transition-state theory on PBEsol with r2SCAN+rVV10's prefactor predicts that a single adatom of W at a step of type A (square microfacet) on Ir(111) (remark: the same calculation in r2SCAN+rVV10 missed its lab check on barriers) has a hopping rate per path for step descent at 25 °C of 1e-09 s⁻¹, a hopping rate per path for step descent at 100 °C of 2.1e-05 s⁻¹, a hopping rate per path for step descent at 250 °C of 1.8 s⁻¹ and a hopping rate per path for step descent at 400 °C of 940 s⁻¹. transition-state theory on PBEsol predicts that a single Ru adatom at a B step (with a triangular microfacet), with Ni in every third site of its edge, of Ru(0001) (remark: the same calculation in r2SCAN+rVV10 missed its lab check on barriers; functionals disagree on its spin; the added element's arrangement is assumed) has a hopping rate per path for step descent at 25 °C of 9.5 s⁻¹, a hopping rate per path for step descent at 100 °C of 1900 s⁻¹, a hopping rate per path for step descent at 250 °C of 800000 s⁻¹ and a hopping rate per path for step descent at 400 °C of 2.3e+07 s⁻¹. transition-state theory on r2SCAN+rVV10 with RPBE's prefactor predicts that a single Mg adatom at a densely packed step edge of Ni(100) (remark: this method missed its lab check on barriers) has a hopping rate per path for step descent at 25 °C of 0.41 s⁻¹, a hopping rate per path for step descent at 100 °C of 180 s⁻¹, a hopping rate per path for step descent at 250 °C of 180000 s⁻¹ and a hopping rate per path for step descent at 400 °C of 8.2e+06 s⁻¹. transition-state theory on PBEsol with r2SCAN+rVV10's prefactor predicts that a single Al adatom at an A step (with a square microfacet), with Cu in every second site of its edge, of Al(111) (remark: the same calculation in r2SCAN+rVV10 missed its lab check on barriers; the added element's arrangement is assumed; the prefactor is assumed, and may be tenfold off; only a scale, as the barrier is under 3 kT) has a hopping rate per path for step descent at 25 °C of 3.4e+12 s⁻¹, a hopping rate per path for step descent at 100 °C of 3.4e+12 s⁻¹, a hopping rate per path for step descent at 250 °C of 3.4e+12 s⁻¹ and a hopping rate per path for step descent at 400 °C of 3.4e+12 s⁻¹.